{"compound": "monoclinic ZnN6", "space_group": "C2, no. 5", "system": "Tl incorporated on the Zn sublattice, 1 of 4 replaced", "method": "PBEsol", "cell parameter a [Å]": 11.54, "b-axis lattice constant [Å]": 5.737, "cell length c [Å]": 7.322, "average distance from the dopant site to its 4 nearest neighbors [Å]": 2.460, "ΔV/V (per-atom volumes) [%]": 9.407}
{"compound": "PdZn2F6", "space_group": "P-31m", "method": "r2SCAN", "cell parameter a [Å]": 5.259, "cell length c [Å]": 4.571}